Calculated properties

1. diamond cubic Si [Fd-3m], As on Si's site next to interstitial F, charge +1, spin 1/2, about Cs symmetry, nucleus: Si with 4 Si at 2.34 to 2.35 Å, 5.59 Å from the atom with the most spin: DD-PBE0 on HSE06 geometries (remark: this charge is never the stable one; probably depends on the cell's size) net spin on the atom (in its Voronoi cell) 0.012 electrons